DFT results

Sc2CuAl3 in Pmm2 was studied in DFT-r2SCAN, where its ⟨V_Bader⟩(Sc) equals 11.9 Å³, its ⟨V_Bader⟩(Cu) equals 23.0 Å³ and its ⟨V_Bader⟩(Al) equals 19.6 Å³.
C3H5NO2SZn in P212121 was studied in r2SCAN+rVV10, where its ⟨V_Bader⟩(N) equals 11.7 Å³, its ⟨V_Bader⟩(H) equals 4.5 Å³, its ⟨V_Bader⟩(Zn) equals 11.9 Å³, its ⟨V_Bader⟩(C) equals 6.5 Å³, its ⟨V_Bader⟩(O) equals 15.7 Å³ and its ⟨V_Bader⟩(S) equals 24.2 Å³.
C18H16O3 in P-1 was studied in r2SCAN+rVV10, where its ⟨V_Bader⟩(C) equals 10.1 Å³, its ⟨V_Bader⟩(H) equals 6.2 Å³ and its ⟨V_Bader⟩(O) equals 16.6 Å³.
Within r2SCAN+rVV10, C5H7N3OS2 in P-1 is found to have a ⟨V_Bader⟩(C) of 8.2 Å³, a ⟨V_Bader⟩(H) of 5.4 Å³, a ⟨V_Bader⟩(O) of 16.2 Å³, a ⟨V_Bader⟩(N) of 13.6 Å³ and a ⟨V_Bader⟩(S) of 23.8 Å³.